Computed values

formula	symmetry	method	remark	calculated onset above band gap [eV]	onset of direct absorption at 10 per μm [eV]	direct absorption at 589 nm [per μm]	efficiency of an ideal solar cell 0.5 μm thick by direct absorption [%]
2H-CuInO2	P63/mmc	r²SCAN shifted to the HSE06 gap	-	1.46	4.79	0.00	2.5
LaBi2O4F	No. 123	r²SCAN shifted to the HSE06 gap	-	0.47	3.99	0.00	9.3
Na2TlCrBr6	No. 146	r²SCAN+U+rVV10 shifted to the HSE06 gap	-	0.13	2.59	0.00	10.1
Ag2Cr2TiS6	No. 162	r²SCAN shifted to the HSE06 gap	-	0.36	1.91	33	23.8
Cs2Rb2PtO4	No. 12	r²SCAN shifted to the HSE06 gap	-	0.02	1.77	1.3	26.7
lanthanum diarsenide (LaAs2)	No. 9	r²SCAN shifted to the HSE06 gap	-	0.36	1.65	33	22.9
CrVI4	No. 2	r²SCAN+U+rVV10 shifted to the HSE06 gap	-	0.06	3.08	0.00	12.1
SrLaAuTe2Se	No. 63	r²SCAN+rVV10 shifted to the HSE06 gap	-	0.24	2.49	3.1	25.2
trirutile-type lithium hexafluoromolybdate(IV)	-	r²SCAN+U shifted to the HSE06 gap	-	3.09	5.39	0.00	1.9
Li2EuGeSe2S2	No. 5	r²SCAN shifted to the HSE06 gap	-	0.06	2.84	2.4	20.0
K3HoBi2Se6	No. 12	r²SCAN+rVV10 shifted to the HSE06 gap	4f levels left out	0.46	3.01	0.00	5.0
CsAcSnS3	No. 11	r²SCAN+rVV10 shifted to the HSE06 gap	-	0.16	2.63	2.9	22.4